1. (2×1)-reconstructed Si(100) surface with each dimer capped by one OH and one H and all OH on the same side of the row, band of the symmetric C-H stretch of CH3 bonded to C (3 modes per cell) at the reacting site after the step O-H* + Hf(NEtMe)4 → O-Hf(NEtMe)3* + HNEtMe, 1.2 nm² supercell: r2SCAN+rVV10 (remark: the product may have lower forms) mean length of the stretching bonds 1.094 Å, Cartesian force constant between the bond's two atoms (along the bond) 29.7 eV/Å²
2. OH-terminated α-cristobalite SiO2(101) with 4.9 single Si-OH groups per nm², band of the Si-O stretch of OH bonded to Si (mixed with the bend of OH bonded to Si; motion of the slab's own bonds; 4 modes per cell) at the reacting site before the step O-H* + Hf(MeCp)2Me(OMe) → O-Hf(MeCp)2(OMe)* + CH4, 1.6 nm² supercell: DFT-PBEsol mean length of the stretching bonds 1.641 Å